Calculations on trigonal AuCuPd2 (P3m1) with GGA-PBEsol yield a lowest zone-centre optic mode frequency (negative when imaginary) of 55.65 cm^-1, an ab-plane electron-phonon resistivity at 300 K of 5.548 uOhm cm, a phonon contribution to the c-axis resistivity at 300 K of 6.966 uOhm cm, an electron-phonon coupling strength λ of 0.172 and an electron MFP at 300 K of 18.16 nm.